According to DFT (PBEsol), TiMoNbC3 (C2, monoclinic) (remark: doubtful: it relaxed to a cell whose proportions differ from the given one's by over 8%) has a N(E) within ~0.4 eV of EF of 0.396 states/eV per atom and a highest Γ-point phonon frequency of the simulation cell of 702.1 cm^-1.
According to PET-MAD-S 1.6 (machine-learned potential), Nb2PdPt5 (C222, orthorhombic) has a S-wave velocity of the polycrystalline material of 2.406 km/s and an elastic-constant Debye temperature TD of 320.1 K.
At the r2SCAN meta-GGA level, KTlAg4Nb2S8 (Pm, monoclinic) (remark: doubtful: it relaxed to a cell whose proportions differ from the given one's by over 8%) shows an average electron effective mass of 1.05 mₑ.
At the vdW-DF-C09 level, YScO4 (Cm, monoclinic) (at 3 GPa) shows a calculated band gap of 3.5 eV.
According to HSE06 hybrid DFT, SrCaMgGa (F-43m, cubic) (remark: without LO-TO splitting) has a highest-frequency Γ mode without LO–TO splitting of 186 cm^-1.
At the r2SCAN meta-GGA level, hexagonal Mn3Ge (P63/mmc, hexagonal) ((0001) biaxial strain, ε = +0.8%) shows a perpendicular strain ε⊥ along the (0001) normal of -0.240 %.
According to r2SCAN meta-GGA, WN2 (P-6m2, hexagonal) ((10-10) biaxial strain, ε = +1.2%) has an energy relative to the unstrained structure of 7.503 meV/atom and an average of the two in-plane principal stresses (tension taken as positive) of 10.33 GPa.
According to r2SCAN meta-GGA, SrAu2In5 (C2/m, monoclinic) has a ΔHf of -0.4 eV per atom.
According to DFT (PBEsol), Ba3Zn3AsP2H3 (R3, rhombohedral) has a calculated band gap of 1.1 eV.
According to DFT (PBEsol), Ta2Ti2GeSi (P4mm, tetragonal) has a ΔHf of -0.6 eV per atom.
According to r2SCAN+rVV10, MAX-phase Mo2GaC has a cell volume per atom of 13 A^3/atom.
At the r2SCAN meta-GGA level, ScNiPdIn (F-43m, cubic) (remark: without LO-TO splitting) shows a highest-frequency Γ mode without LO–TO splitting of 226 cm^-1.
According to PBEsol+U, cubic Cu3N ((001) biaxial strain, ε = +1.5%) has a calculated band gap of 0.4 eV. Measurements on unstrained Cu3N (anti-ReO3, Pm-3m) find an optical gap of 1.92 eV (UV-vis absorption).
At the SOGGA level, HfZr2 (P6/mmm, hexagonal) (remark: without LO-TO splitting) shows a highest-frequency Γ mode without LO–TO splitting of 170 cm^-1.
According to HSEsol+SOC, Hf2V3Cu (R-3m, rhombohedral) has a N(E) within ~0.2 eV of EF of 0.821 states/eV per atom.
At the r2SCAN meta-GGA level, YMn2Sn2 (I4/mmm, tetragonal) (remark: not the ground state) shows a theoretical density of 6.424 g/cm^3, an average nearest-neighbor distance of 2.838 angstrom, a lattice parameter along the a axis of 4.314 angstrom, a c lattice constant of 12.12 angstrom and an average distance from the Sn site to its 5 nearest neighbors of 2.723 angstrom.
At the HISS level, ScZrSi2Bi2 (P4mm, tetragonal) (remark: without LO-TO splitting) shows a highest-frequency Γ mode without LO–TO splitting of 327 cm^-1.
According to RS-DDH, CN (Pnnm, orthorhombic) ((010) plane strained biaxially by +2.4%, remaining dimensions unchanged) (remark: doubtful: the cell may not be fully relaxed) has a calculated min. direct gap of 5.674 eV.
According to r2SCAN+D3(BJ), SrMg7O8 (P3m1, trigonal) has an average electron effective mass of 0.37 mₑ.
At the DFT-LDA level, Ag2HgGeTe4 (I-42m, tetragonal) shows a lowest zone-centre optic mode frequency (negative when imaginary) of 24.73 cm^-1.
According to PET-MAD-S 1.6 (machine-learned potential), Nb2MoAl (Ama2) (remark: doubtful: the cell is unstable against strain in DFT) has a bulk elastic modulus of 159 GPa.
According to r2SCAN meta-GGA, thortveitite (Sc2Si2O7) (C2/m, monoclinic) has a ΔHf of -3.4 eV per atom.
At the DFT (PBEsol) level, Ba2Y2LiAg3 (I4mm) (remark: without LO-TO splitting) shows a highest-frequency Γ mode without LO–TO splitting of 297 cm^-1.
At the PBE0 level, Li3YAs2 (P-3m1, trigonal) shows a calculated min. direct gap of 2.397 eV.
According to r2SCAN+rVV10, HfSeTe (P3m1, trigonal) ((0001) biaxial strain, ε = +3%) has an energy relative to the unstrained structure of 17.49 meV/atom and an average of the two in-plane principal stresses (tension taken as positive) of 3.268 GPa.
At the DFT-LDA level, InAl2P2As (I-4m2, tetragonal) shows a lowest zone-centre optic mode frequency (negative when imaginary) of 79.33 cm^-1.
At the DFT (PBEsol) level, SnB2TiO6 (R-3, rhombohedral) shows a ΔHf of -2.4 eV per atom.
At the HSE06 hybrid DFT level, MgLaGe2 (P4/mmm, tetragonal) shows a cell volume per atom of 23 A^3/atom.
At the SevenNet-0 (machine-learned potential) level, InB4P5 (Imm2) shows a lowest zone-centre optic mode frequency (negative when imaginary) of 74.33 cm^-1.
At the DFT (PBEsol) level, TaZnGaMg (I-4m2, tetragonal) (constrained to the TaZnGaAl lattice) shows a N(E) within ~0.2 eV of EF of 0.725 states/eV per atom, an average band velocity magnitude at EF of 3.588 10⁵ m/s, a ħω_p (directional average) of 4.434 eV, an intraband plasma energy for polarisation parallel to the basal plane of 4.087 eV, a free-carrier plasma energy in the c direction of 5.058 eV and a direction-averaged ρλ of 11.04 10⁻¹⁶ Ω m².
At the DFT (PBEsol) level, KTlHfF6 (P312) shows an average electron effective mass of 1.25 mₑ.
At the PET-OMAD-S (machine-learned potential) level, Ni3AuIn8 (Pm-3m, cubic) shows a cell volume per atom of 20 A^3/atom.